{"formula": "monoclinic WHfS2Se2", "sg": "Pm, No. 6", "xc": "PBE+D3(BJ)", "formation energy per atom [eV atom⁻¹]": -0.93}
{"formula": "monoclinic ordered PbGe0.5Si0.5", "sg": "C2/m, No. 12", "xc": "PET-OMat-S (machine-learned potential)", "formation energy per atom [eV atom⁻¹]": 0.26}
{"formula": "rhombohedral AgAlTe2", "sg": "R-3m, No. 166", "xc": "SevenNet-l3i5 (machine-learned potential)", "formation energy per atom [eV atom⁻¹]": -0.21}
{"formula": "monoclinic CdSn5O6", "sg": "Cm, No. 8", "xc": "LAK", "remark": "doubtful: it includes the strain energy of another functional's geometry", "formation energy per atom [eV atom⁻¹]": -1.41}
{"formula": "orthorhombic Sb2B3N5", "sg": "Fmm2, No. 42", "xc": "rev-vdW-DF2", "formation energy per atom [eV atom⁻¹]": -0.03}
{"formula": "monoclinic HfW2Ti5C8", "sg": "C2/m, No. 12", "xc": "r²SCAN", "formation energy per atom [eV atom⁻¹]": -0.80}
{"formula": "cubic Co22TlC6", "sg": "Fm-3m, No. 225", "xc": "GGA-PBE", "formation energy per atom [eV atom⁻¹]": 0.24}
{"formula": "hexagonal LiIr", "sg": "P-6m2, No. 187", "xc": "GGA-PBE", "formation energy per atom [eV atom⁻¹]": -0.24}
{"formula": "hexagonal Pt2Au2CdGe", "sg": "P-6m2, No. 187", "xc": "GGA-PBE", "formation energy per atom [eV atom⁻¹]": -0.10}
{"formula": "hexagonal HfCo3Al2", "sg": "P6/mmm, No. 191", "xc": "GGA-PBE", "formation energy per atom [eV atom⁻¹]": -0.36}
{"formula": "orthorhombic Co2NiSi6", "sg": "Cmmm, No. 65", "xc": "GGA-PBE", "formation energy per atom [eV atom⁻¹]": -0.45}
{"formula": "hexagonal ordered NbS1.5Se0.5", "sg": "P-6m2, No. 187", "xc": "optB88-vdW", "remark": "doubtful: it includes the strain energy of another functional's geometry", "formation energy per atom [eV atom⁻¹]": -1.26}